DFT results

According to PBE+D3(BJ), hafnium tin sulfide (HfSn2S6) (space group C2/m) (under 4.5 GPa pressure) has a largest S–ligand distance in the first coordination shell of 2.582 Å and a ΔV/V of -9.532 %. At the DFT (PBEsol) level, tantalum vanadium sulfide (TaVS5) (space group Pm) (under 1.5 GPa pressure) shows a largest S–ligand distance in the first coordination shell of 2.375 Å and a ΔV/V of -2.728 %. At the r2SCAN meta-GGA level, tantalum sulfide (Ta2S5) (space group Cmmm) (under 4.5 GPa pressure) shows a largest S–ligand distance in the first coordination shell of 2.502 Å and a ΔV/V of -5.503 %. At the DFT (PBE) level, Rb2GeS3 (space group C2/m) (+1% (100) biaxial strain) shows a largest S–ligand distance in the first coordination shell of 2.323 Å and a (100) out-of-plane strain of -0.450 %. At the PBE+D3(BJ) level, tungsten molybdenum rhenium sulfide (W2MoReS8) (space group Pmm2) shows a largest S–ligand distance in the first coordination shell of 2.436 Å. At the rev-vdW-DF2 level, Ge4S2SeTe (space group Pm) (+3% biaxial strain in the (001) plane) shows a largest S–ligand distance in the first coordination shell of 2.532 Å and a (001) out-of-plane strain of -2.068 %. According to PBE+D3(BJ), manganese rhenium sulfide (MnReS4) (space group P-1) (under uniaxial strain of -1.5% in the [001] direction) has a largest S–ligand distance in the first coordination shell of 2.467 Å and a mean strain normal to the load axis of 0.353 %. According to DFT (PBE), Ta3S2 (space group Aem2) (+3% biaxial strain in the (100) plane) has a largest S–ligand distance in the first coordination shell of 2.544 Å and a (100) out-of-plane strain of -1.341 %. According to PBE+D3(BJ), ordered W0.25Mo0.75S2 (space group Imm2) (+2.4% (010) biaxial strain) has a largest S–ligand distance in the first coordination shell of 2.425 Å and a (010) out-of-plane strain of -0.784 %. According to r2SCAN meta-GGA, hafnium tin sulfide (HfSnS4) (space group Cmmm) (-2.4% (001) biaxial strain) has a largest S–ligand distance in the first coordination shell of 2.586 Å and a (001) out-of-plane strain of 2.083 %. According to DFT-LDA, Cd6S2SeTe3 (space group Cm) (-2% (001) biaxial strain) has a largest S–ligand distance in the first coordination shell of 2.532 Å and a (001) out-of-plane strain of 2.388 %. According to DFT (PBEsol), Na3AgS2 (space group Ibam) (+0.5% biaxial strain in the (001) plane) has a largest S–ligand distance in the first coordination shell of 2.360 Å and a (001) out-of-plane strain of -0.502 %.